First-principles data

1. reaction Mo(N(CH3)2)4* → Mo(N(CH3)2)3* + N(CH3)2* on Mo/N-terminated β-Mo2N(001): harmonic transition-state theory on rev-vdW-DF2 (remark: this method missed its lab check on barriers) log10 of the forward rate constant in s⁻¹ (200 °C) 11.6, log10 of the forward rate constant in s⁻¹ (300 °C) 11.8, log10 of the forward rate constant in s⁻¹ (400 °C) 12.0, log10 of the backward rate constant in s⁻¹ (300 °C, per site at unit coverages) -2.1, log10 of the reaction probability per collision from the gas (300 °C) 0.0